DFT results

DFT-r2SCAN run on HgIn4Sb4S [R3m, rhombohedral], uniaxial strain ∥ [1-100]: +2%, transverse dimensions constant finished: energy relative to the unstrained cell = 2.545 meV/atom, uniaxial stress, positive in tension = 1.149 GPa
DFT-PBEsol run on LaPtZn [P-6m2] finished: volume = 22 Å³/atom
DFT (LDA) run on PbGe2Si5 [P3m1, trigonal] finished: calculated band gap = 0.0 eV
DFT-HSE06 run on Pd4Ge [P2/m] finished: volume = 16 Å³/atom
MEAM (force field) run on VPd3 [Pm-3m, cubic] (remark: not the ground state; without LO-TO splitting) finished: top optical phonon = 256 cm-1
rev-vdW-DF2 run on HfNbSn2S4Se4 [P-1, triclinic] (remark: doubtful: it includes the strain energy of another functional's geometry) finished: energy of formation = -0.8 eV/atom
PET-OMat-S (machine-learned potential) run on Mo2RuRh3Si2 [I4mm, tetragonal] finished: elastic Debye temperature = 496.2 K
DFT-PBEsol run on VRhZn [P4/nmm, tetragonal], (001) in-plane biaxial strain of -1% finished: calculated band gap = 0.0 eV
MEAM (force field) run on A15 V3Pt [Pm-3n], -1.5% uniaxial strain along [110] finished: lowest optical phonon at the zone centre (negative if imaginary) = 102.7 cm⁻¹
DFT-r2SCAN run on MgCu2SiSTe3 [Cm] (remark: doubtful) finished: mean electron mass = 0.39 m_e
revPBE0 run on BaSr2Sb2 [P-3m1, trigonal] finished: volume = 44 Å³/atom
PBEsol+DMFT run on Al2NiSi [P63/mmc, hexagonal] finished: calculated band gap = 0.0 eV